{"compound": "trigonal CaAg3Zn8", "space_group": "P3m1, trigonal", "method": "r²SCAN", "states at the Fermi level per eV per atom of its element (Ca 3d)": 0.38, "states at the Fermi level per eV per atom of its element (Ag 4d)": 0.038, "states at the Fermi level per eV per atom of its element (Zn 3d)": 0.006}
{"compound": "monoclinic La2Ti3O9", "space_group": "C2/m, monoclinic", "method": "r²SCAN", "electrons per atom (filled shells, La 5d)": 1.1, "band centre from the valence band top (filled shells, La 5d) [eV]": -2.78, "electrons per atom (filled shells, La 4f)": 0.2, "band centre from the valence band top (filled shells, La 4f) [eV]": -1.64, "electrons per atom (filled shells, Ti 3d)": 1.9, "band centre from the valence band top (filled shells, Ti 3d) [eV]": -3.35}
{"compound": "DyIrSi3", "space_group": "I4mm", "method": "r²SCAN", "elastic constant (C11) [GPa]": 223, "elastic constant (C12) [GPa]": 80.7, "elastic constant (C13) [GPa]": 102, "elastic constant (C33) [GPa]": 257, "elastic constant (C44) [GPa]": 66.9, "elastic constant (C66) [GPa]": 55.3}
{"compound": "orthorhombic HgS (mercuric sulfide)", "space_group": "Fddd, orthorhombic", "method": "r2SCAN+rVV10", "field gradient Vzz (S) [×10²¹ V/m²]": -13.0, "field gradient's asymmetry (S)": 0.61, "quadrupole coupling size (S) [MHz]": 21.8, "highest NQR line (S) [MHz]": 11.5}
{"compound": "CsIrV2O8", "space_group": "P-3", "method": "r²SCAN", "nearest neighbours (V–O) [Å]": 1.62, "nearest neighbours (Ir–O) [Å]": 1.92, "nearest neighbours (Cs–O) [Å]": 3.25}
{"compound": "MgPt", "space_group": "P4/mmm", "method": "r²SCAN", "interband ε2 (0.5 eV)": 7.8, "interband ε2 (0.75 eV)": 10, "interband ε2 (1 eV)": 17, "interband ε2 (1.25 eV)": 21, "interband ε2 (1.5 eV)": 21, "interband ε2 (2 eV)": 17}
{"compound": "triclinic Ag5AsSe4", "space_group": "P1, triclinic", "method": "r2SCAN+rVV10", "mean Bader charge (Ag) [e]": 0.29, "mean Bader charge (As) [e]": 0.54, "mean Bader charge (Se) [e]": -0.49}
{"compound": "monoclinic NpAsS", "space_group": "P21/m, monoclinic", "system": "Mössbauer hyperfine parameters of 237Np", "method": "r²SCAN", "isomer shift against NpAl2 (Np) [mm/s]": 23}